Simulation summary

## Ge2Si3C5 (P3m1)
PET-OMat-S (machine-learned potential) results
formation energy: 0.01 eV per atom

## BiSbSe3, two-dimensional structure, in-plane strain: +4%, biaxial
PBEsol results
remark: without LO-TO splitting
highest zone-center phonon: 178 cm⁻¹

## InGaAl2AsSb3 (Pm), uniaxial strain ε = +2% along [010]
r2SCAN results
volume: 29.2 Å³ per atom

## PtAgCuNi (Pmmm)
PBE results
theoretical band gap: 0.00 eV